compound, functional, minimum interfacial distance [angstrom], interface dipole [eV]
hexagonal Pd2Si (0001) on cubic Cs2TeBr6 (111), r2SCAN+rVV10, 2.68, 0.53